| Crystal | Space group | Case | Functional | Largest atomic spin magnetic moment [μ_B] |
|---|---|---|---|---|
| rhombohedral BaTiO₃ | R3m | neutral Ti-site vacancy (V(Ti)), 35-atom cell | DFT-PBEsol | 0.208 |